Calculated properties

Task: estimate the r²SCAN result for the (110) surface plane of cubic ScRu2Bi in Fm-3m, no. 225 (9.1 Å thick layer).
Answer: calculated band gap 0.0 eV

Task: estimate the r²SCAN+SOC result for the (10-10) surface plane of hexagonal RuAl6Si2 in P-62m, no. 189 (17.5 Å thick layer).
Answer: calculated band gap 0.0 eV

Task: estimate the HSE result for the (11-20) surface plane of rhombohedral BaGdO2 in R-3m, no. 166 (3.5 Å thick layer).
Answer: calculated band gap 0.0 eV

Task: estimate the HSE result for MnFe3Sn2F12 in C2 (remark: doubtful: the cells may differ in a second way, such as a distortion that only some of them made, so their differences needn't come from the stated change).
Answer: calculated band gap 3.2 eV